- Zr2TeSe6 (C2/m): rVV10 hole effective mass (harmonic mean over directions) 0.575 m₀